Computed values

At the PBE+D3(BJ) level, the (11-20) surface of HgZnSeTe (R3m) (8.8 Å film) shows an E_vac − E_CBM of 4.25 eV.

According to RPBE+D3, the (001) surface plane of beryllium oxide BeO (P4_2/mnm) (12.1 Å film) has an E_vac − E_CBM of 0.46 eV. Experiment gives BeO (P63mc) an electron affinity of 1.5 eV.

According to rev-vdW-DF2, the (110) surface plane of chalcopyrite AgInSe2 (I-42d) (6.4 Å film) has an E_vac − E_CBM of 4.51 eV.

At the HSE06@PBE level, the (010) surface plane of silver sulfide Ag2S (Cmcm) (10.4 Å film) shows an E_vac − E_CBM of 4.21 eV. Experimentally, Ag2S (P21/c) has an electron affinity of 3.66 eV.

According to PBE, the (001) surface of CdSnO3 (C2/m) (7.2 Å film) has an E_vac − E_CBM of 6.31 eV.

According to PBE, a (110) film of InP (about 8 Å thick, with As for the outermost P) has an E_vac − E_CBM of 3.89 eV.

According to PBEsol, the (11-20) surface plane of ordered GaAs0.5Sb0.5 (R3m) (6.3 Å film) has an E_vac − E_CBM of 4.76 eV.

According to PBE, the (001) surface plane of c-Si (9.5 Å film, hydrogen-capped) has an E_vac − E_CBM of 3.67 eV.

At the PBEsol level, the (110) surface plane of zinc-blende AlP (F-43m) (3.9 Å film) shows an E_vac − E_CBM of 3.86 eV.

At the PBEsol+D3(BJ) level, the (100) surface plane of indium aluminum antimonide InAl2Sb3 (Imm2) (8.9 Å film) shows an E_vac − E_CBM of 3.85 eV.

According to PBE, the (001) surface plane of rock-salt ClLi (Fm-3m) (7.7 Å film) has an E_vac − E_CBM of 1.19 eV.

At the revPBE level, the (11-20) surface of YScInN3 (P3m1) (10.1 Å film) shows an E_vac − E_CBM of 2.15 eV.

At the PBE level, the (11-20) surface plane of ordered In0.5Al0.5N (P3m1) (6.7 Å film) shows an E_vac − E_CBM of 4.31 eV.

According to PBEsol, the (110) surface plane of ordered Hf0.5Ti0.5O2 (Pmc2_1) (7.1 Å film) has an E_vac − E_CBM of 4.01 eV.

At the HSE06@PBE level, the (11-20) surface plane of ordered Ga0.5Al0.5P (R3m) (3.9 Å film) shows an E_vac − E_CBM of 3.48 eV.

According to RPBE, a (100)-oriented slab of BCsNa2O3 (about 9 Å thick, with S for the outermost O) has an E_vac − E_CBM of 1.54 eV.

According to PBEsol, the (0001) surface of corundum-type In2O3 (R-3c) (9.7 Å film) has an E_vac − E_CBM of 5.11 eV. Measurements on In2O3 (Ia-3) find an electron affinity of 4.5 eV.

At the PBE level, the (100) surface plane of ordered Hf0.5Zr0.5O2 (Pmmn) (7.1 Å film) shows an E_vac − E_CBM of 2.29 eV.

According to TPSS, the (110) surface plane of lithium arsenide Li3As (Fm-3m) (19.5 Å film) has an E_vac − E_CBM of 2.63 eV.

At the PBE+D3(BJ) level, a freestanding sheet of Mo2S3Se3W (Cm) (2 layers) (remark: doubtful) shows an E_vac − E_CBM of 3.51 eV.

According to PBE, the (100) surface plane of strontium titanium tin oxide Sr2TiSnO6 (I4/m) (11.3 Å film) has an E_vac − E_CBM of 3.57 eV.

According to optB88-vdW, a freestanding sheet of ordered W0.5Mo0.5Te2 (Pmmn) (2 layers) has an E_vac − E_CBM of 3.34 eV.

According to HSE06, the (001) surface plane of α-cristobalite O2Si (7.1 Å film) has an E_vac − E_CBM of 4.20 eV. In experiments on O2Si (amorphous), the electron affinity is 0.9 eV (300 K, approximate).

At the PBE level, the (001) surface plane of titanium oxide TiO2 (Pnma) (13.6 Å film) shows an E_vac − E_CBM of 4.14 eV. Experiment gives TiO2 (rutile, P42/mnm) an electron affinity of 3.9 eV (approximate).

At the optB88-vdW level, a sheet of PtS2 (P-3m1) (2 layers) shows an E_vac − E_CBM of 4.76 eV.

At the PBE0@PBE level, the (100) surface of tetragonal YOCl (P4/nmm) (5.9 Å film) shows an E_vac − E_CBM of 2.45 eV.

According to r2SCAN, a freestanding sheet of tungsten telluride WTe2 has an E_vac − E_CBM of 3.68 eV.

At the r2SCAN+D3(BJ) level, the (11-20) surface of In2GaAlN4 (P3m1) (5.1 Å film) shows an E_vac − E_CBM of 4.48 eV.

According to HSE06@PBE, the (11-20) surface plane of AsGa3P2 (P3m1) (5.8 Å film) has an E_vac − E_CBM of 4.73 eV.

According to HSE06@PBE, a (100)-oriented slab of CCsNS (about 8 Å thick, with Te for the outermost S) has an E_vac − E_CBM of 1.35 eV.

At the LDA level, a freestanding sheet of beta-GaS (P6_3/mmc) (1 layer) shows an E_vac − E_CBM of 3.87 eV.

At the PBEsol+D3(BJ) level, the (100) surface plane of Al2AsInSb2 (I-4m2) (8.6 Å film) shows an E_vac − E_CBM of 4.16 eV.